First-principles data

r²SCAN gives Au8In (space group I4/mmm) (-2.25% uniaxial strain along [110]) a calculated bandgap of 0.00 eV.

r2SCAN+rVV10 predicts that GeSbTe3 (space group R3m) (+3% biaxial strain parallel to (0001)) has a perpendicular strain ε_⊥ along the (0001) normal of -3.617 %.

r²SCAN predicts that Fe4Co5 (space group I4/mmm) has an electronic density of states near the Fermi level (within about 0.2 eV) of 0.604 states/eV per atom, a spin polarization near the Fermi level of -53.38 %, a G_H of 111.0 GPa, an isotropic Young's modulus in the Voigt–Reuss–Hill (VRH) scheme of 279.6 GPa, an elastic constant C11 of 294.1 GPa and an elastic constant C12 of 145.2 GPa.

HSE06 gives Zn2In3MnS8 (space group R-3m) a calculated bandgap of 0.00 eV.

PET-MAD-S 1.6 (machine-learned potential) gives WSn4C5 (space group P3m1) an elastic constant C44 of 54.77 GPa, a Poisson's ratio (Hill) of 0.302, a polycrystalline longitudinal sound velocity of 5.601 km s⁻¹, a transverse elastic wave velocity in the polycrystal of 2.982 km s⁻¹ and a Debye temperature from elastic constants of 398.3 K.

SevenNet-0 (machine-learned potential) gives Ba4CuAgO8 (space group Cmmm) a V/N of 16.3 Å³ per atom.

PET-OMat-S (machine-learned potential) predicts that Ca2Cu3AlGe4 (space group P-4m2) has a ΔE_f of -0.39 eV atom⁻¹.

PET-OMat-S (machine-learned potential) predicts that RbKCu4Cl4I2 (space group Pm) has a V/N of 27.5 Å³ per atom.